Computed values

[DFT (PBEsol)] IrUSi [Pnma], (001) plane strained biaxially by +1.5%, remaining dimensions unchanged: computed band gap E_g = 0.00 eV
[PET-OMat-S (machine-learned potential)] Zn4Cd3SSe6 [Cm] (remark: without LO-TO splitting): highest-frequency Γ mode without LO–TO splitting = 266 1/cm
[DFT (r2SCAN)] VHfS3Se [Pm] (remark: doubtful: it includes the strain energy of another functional's geometry): E_form = -1.31 eV/atom
[MS0] Ga5Al3As8 [R3m], R3m order with 25% unlike pairs (remark: doubtful: it includes the strain energy of another functional's geometry): E_form = -0.47 eV/atom
[DFT (r2SCAN)] NaCs2NF6 [Fm-3m]: computed direct band gap = 3.270 eV
[MACE-MPA-0 (machine-learned potential)] Al7AsSb6 [I-4m2]: incompressibility = 55 GPa
[DFT (PBEsol)] Lu2La2Ge2O [I4/mmm]: E_form = -1.47 eV/atom
[LMBJ] HgPb3SSe3 [Pm]: effective mass of electrons = 0.44 m0
[DFT-LDA] CCl3F [Pnma], under 6 GPa: harmonic average of the effective mass of holes over crystal directions = 2.802 m0
[DFT (r2SCAN)] K3SbO4 [Imm2]: volume = 22.7 Å3/atom
[DFT (r2SCAN)] CrTiWC3 [P3m1]: DOS near E_F (about ±0.4 eV) = 0.500 states/eV per atom, spin polarisation near the Fermi level = 19.24 %, highest spin moment of any atom = 0.396 Bohr magnetons
[DFT (r2SCAN)] Rh5Ir5Mn2 [Pmmm], under +3% shear between [010] and [100]: net spin moment = 0.36 μB/atom